Calculated properties

Q: What does SOGGA give for rhombohedral Na2TaBiS6 (R-3) (remark: doubtful: it includes the strain energy of another functional's geometry)?
A: The formation energy is -0.54 eV/atom.

Task: estimate the r2SCAN+D3(BJ) result for triclinic C12H4N2Te2 (P-1).
Answer: formation energy 0.33 eV/atom

Q: What does HSE06 hybrid DFT give for Mo3Te4 (R-3) (+1% uniaxial strain along [0001])?
A: The theoretical band gap is 0.00 eV.
As measured, unstrained Mo3Te4 (hR15, R-3) has a band gap of 0 eV (a metal, no gap).

Task: estimate the DFT (PBEsol) result for Fe7Pd9 (I4/mmm) (remark: not the ground state).
Answer: density of states within about 0.4 eV of the Fermi level 1.503 states/eV per atom, spin polarisation near the Fermi level -13.00 % and largest spin moment on one atom 2.969 μB

Task: estimate the r2SCAN meta-GGA result for MnRhZn6 (Fm-3m).
Answer: lattice constant a 7.587 Å, density 8.367 g/cm³ and mean distance to the nearest neighbour 2.682 Å

Q: What does PET-MAD-S 1.6 (machine-learned potential) give for tetragonal MgY3Al2 (P4/mmm)?
A: The shear modulus (Hill average) is 34.44 GPa, the Young's modulus (Hill average) is 85.19 GPa, the elastic constant C11 is 80.50 GPa, the elastic constant C12 is 41.41 GPa, the elastic constant C13 is 42.82 GPa and the elastic constant C33 is 71.00 GPa.

Task: estimate the DFT (PBEsol) result for orthorhombic BeMg3TeS3 (Amm2) (remark: without LO-TO splitting).
Answer: highest zone-center phonon 498 cm-1

Task: estimate the DFT (PBEsol) result for tetragonal Sc2FeGa4Sn2 (I4/mmm).
Answer: density of states within about 0.2 eV of the Fermi level 0.267 states/eV per atom, shear modulus (Hill average) 28.59 GPa, Young's modulus (Hill average) 77.40 GPa, elastic constant C11 168.1 GPa, elastic constant C12 36.50 GPa and elastic constant C13 53.72 GPa